crystal; system; functional; remark; substitution energy [eV]
chalcopyrite CuBS2; substitutional As impurity at the Cu site, site fraction 1/10; DFT (LDA); doubtful: it includes the strain energy of another functional's geometry; 3.95